Simulation summary

trigonal Hg8Se5Te3 [P3m1] was studied in PET-OMAD-S (machine-learned potential), where its second-order elastic constant C44 equals 10.44 GPa, its Voigt-Reuss-Hill Poisson ratio ν_VRH equals 0.377, its longitudinal wave speed c_L in a polycrystal equals 2.778 km/s, its aggregate shear-wave velocity V_S equals 1.236 km/s and its Debye temperature derived from elastic moduli equals 132.2 K.

trigonal lanthanum zirconium cobalt silicide (LaZrCo2Si2) [P-3m1] was studied in r2SCAN meta-GGA, where its V/N equals 17.7 Å^3/atom.

In2Al3PAs4 [I-4m2] (at 6 GPa) was studied in DFT (PBEsol), where its min. optical phonon freq. at Γ (imag. as negative) equals 40.46 cm^-1.

Within optB88-vdW, rhombohedral Sc2Cu3In2 intermetallic [R-3m] (remark: doubtful: it includes the strain energy of another functional's geometry) is found to have a formation energy from the elements of -0.19 eV atom⁻¹.

orthorhombic rhodium gallium sulfide (RhGaS) [Pmn2_1] was studied in r2SCAN meta-GGA, where its theoretical energy band gap equals 0.47 eV.

SrPt2In2 [I4/mmm] was studied in HSE06 hybrid DFT, where its formation energy from the elements equals -0.79 eV atom⁻¹.

Within PET-MAD-S 1.6 (machine-learned potential), tetragonal barium gold gallium germanide (BaAu2GaGe) [I-4m2] is found to have a bulk modulus B of 65 GPa.

Within r2SCAN meta-GGA, cubic chromium tantalum fluoride (CrTaF6) [Fm-3m] (remark: doubtful: two programs disagree under PBEsol) is found to have a DOS within ~0.2 eV of E_F of 1.201 states/eV per atom and a spin polarization near E_F of 99.84 %.

tetragonal HgZn4SSe4 [I-4m2] was studied in PET-OMAD-S+D3(BJ) (machine-learned potential), where its min. optical phonon freq. at Γ (imag. as negative) equals 21.06 cm^-1.

Within r2SCAN meta-GGA, monoclinic ZnAu2GeS2Se2 [C2] is found to have a formation energy from the elements of -0.39 eV atom⁻¹.

tetragonal francium cadmium hydride (Fr2CdH4) [I4/mmm] ([001]–[110] shear strain: +5.4%) was studied in DFT (PBEsol), where its strain energy per atom equals 1.253 meV/atom and its shear stress component equals 0.382 GPa.

Within Stillinger-Weber (force field), orthorhombic Cd2HgS2Se [Imm2] (remark: without LO-TO splitting) is found to have a highest optical phonon frequency at Γ of 368 cm^-1.

tetragonal Ca2PtIn intermetallic [P4/mmm] was studied in HSE06 hybrid DFT (remark: doubtful: it relaxed to a cell whose proportions differ from the given one's by over 8%), where its Debye temperature derived from elastic moduli equals 205.7 K.

monoclinic cadmium tin sulfide (CdSnS2) [C2/m] was studied in DFT (PBEsol), where its min. optical phonon freq. at Γ (imag. as negative) equals 68.03 cm^-1.

monoclinic Ca2Mg4TeS5 [C2/m] was studied in DFT (PBEsol), where its harmonic mean of the directional hole effective masses equals 0.400 m_e, its G_H equals 41.74 GPa, its E_VRH equals 103.2 GPa, its highest Gamma-point phonon wavenumber of the calculated cell equals 355.4 cm^-1, its excess enthalpy over a mechanical mixture of P-3m1 CaMg2S3 and P-3m1 CaMg2Te3 equals 34.87 meV/atom and its Voigt-Reuss-Hill Poisson ratio ν_VRH equals 0.236.

Within MACE-MPA-0+D3(BJ) (machine-learned potential), monoclinic BiSb3Te4S2 [Pm] is found to have a V/N of 29.6 Å^3/atom.